Simulation summary

r²SCAN predicts that MoTa2W6Nb3 in #71 has an energy of formation of -0.07 eV per atom.